DFT results

SrCoRuSi2 [I-4m2]; r²SCAN; incompressibility: 82 GPa